DD-PBE0 predicts that H_i in a-In-Zn-O (In:Zn = 1:5) (E<sub>F</sub> at the CBM, referenced to ½H<sub>2</sub>) (remark: a learned potential made the glass; not checked against measurements; some of its traps are shallow in r2SCAN, and may ionise in a larger cell) has a site-to-site variation (standard deviation) of ΔH<sub>f</sub> for the defect with charge -1 of 0.40 eV. DD-PBE0 gives an O vacancy holding two H in amorphous Ga-Zn oxide (Ga:Zn = 1:5) (Fermi level at the conduction band minimum, against ½O2 and ½H2) (remark: a learned potential made the glass; not checked against measurements) a site-to-site variation (standard deviation) of ΔH<sub>f</sub> for the defect with charge +2 of 0.35 eV and a site-to-site variation (standard deviation) of ΔH<sub>f</sub> for the defect with charge 0 of 0.64 eV. DFT-HSE06 predicts that an O vacancy in amorphous In-Ga-Zn oxide (In:Ga:Zn = 10:1:1) (Fermi level at the conduction band minimum, against ½O2) (remark: a learned potential made the glass; not checked against measurements; some of its traps are shallow in r2SCAN, and may ionise in a larger cell) has a site-to-site variation (standard deviation) of ΔH<sub>f</sub> for the defect with charge 0 of 0.44 eV. DFT-HSE06 predicts that V_O in a-In-Ga-Zn-O (In:Ga:Zn = 2:1:2) (E<sub>F</sub> at the CBM, referenced to ½O<sub>2</sub>) (remark: a learned potential made the glass; not checked against measurements) has a site-to-site variation (standard deviation) of ΔH<sub>f</sub> for the defect with charge +2 of 0.66 eV. DD-PBE0 predicts that an O vacancy holding two H in amorphous InGaZnO4 (Fermi level at the conduction band minimum, against ½O2 and ½H2) (remark: a learned potential made the glass; not checked against measurements; some of its traps are shallow in r2SCAN, and may ionise in a larger cell) has a site-to-site variation (standard deviation) of ΔH<sub>f</sub> for the defect with charge 0 of 0.47 eV. DD-PBE0 gives O_i in a-In-Zn-O (In:Zn = 1:2) (E<sub>F</sub> at the CBM, referenced to ½O<sub>2</sub>) (remark: a learned potential made the glass; not checked against measurements, and a related check on crystals missed) a site-to-site variation (standard deviation) of ΔH<sub>f</sub> for the defect with charge 0 of 0.21 eV and a site-to-site variation (standard deviation) of ΔH<sub>f</sub> for the defect with charge -2 of 0.44 eV. HSE06 (relaxed in HSE06) gives Cl on O's site in amorphous In-Ga-Zn oxide (In:Ga:Zn = 1:2:1) (Fermi level at the conduction band minimum, against ½Cl2 and ½O2) (remark: a learned potential made the glass; not checked against measurements; some of its traps are shallow in r2SCAN, and may ionise in a larger cell) a site-to-site variation (standard deviation) of ΔH<sub>f</sub> for the defect with charge -1 of 0.59 eV. HSE06 (relaxed in HSE06) gives H_i in a-Ga-Zn-O (Ga:Zn = 1:2) (E<sub>F</sub> at the CBM, referenced to ½H<sub>2</sub>) (remark: a learned potential made the glass; not checked against measurements) a site-to-site variation (standard deviation) of ΔH<sub>f</sub> for the defect with charge +1 of 0.24 eV and a width (standard deviation) of the distribution of formation energies over sites for charge -1 (hydride centers only at -1) of 0.27 eV. DFT-r2SCAN predicts that V_O in amorphous In-Ga-O (In:Ga = 1:5 at. ratio) (E<sub>F</sub> at the CBM, referenced to ½O<sub>2</sub>) (remark: a learned potential made the glass; not checked against measurements) has a site-to-site variation (standard deviation) of ΔH<sub>f</sub> for the defect with charge +2 of 0.75 eV and a site-to-site variation (standard deviation) of ΔH<sub>f</sub> for the defect with charge 0 of 0.33 eV. HSE06 (relaxed in HSE06) predicts that two H sitting in one O vacancy of amorphous In-Zn oxide having In:Zn = 1:1 (Fermi level at the conduction-band minimum, relative to ½O<sub>2</sub> and ½H<sub>2</sub>) (remark: a learned potential made the glass; not checked against measurements) has a site-to-site variation (standard deviation) of ΔH<sub>f</sub> for the defect with charge +2 of 0.23 eV and a site-to-site variation (standard deviation) of ΔH<sub>f</sub> for the defect with charge 0 of 0.47 eV. HISS gives an O vacancy occupied by a single H atom in amorphous In-Ga-Zn-O (In:Ga:Zn = 1:1:2) (Fermi level at the conduction-band minimum, relative to ½O<sub>2</sub> and ½H<sub>2</sub>) (remark: a learned potential made the glass; not checked against measurements) a site-to-site variation (standard deviation) of ΔH<sub>f</sub> for the defect with charge +1 of 0.38 eV. HISS gives N on O's site in amorphous In-Ga-Zn oxide (In:Ga:Zn = 2:1:3) (Fermi level at the conduction band minimum, against ½N2 and ½O2) (remark: a learned potential made the glass; not checked against measurements, and a related check on crystals missed) a site-to-site variation (standard deviation) of ΔH<sub>f</sub> for the defect with charge +1 of 0.51 eV and a site-to-site variation (standard deviation) of ΔH<sub>f</sub> for the defect with charge -1 of 0.35 eV.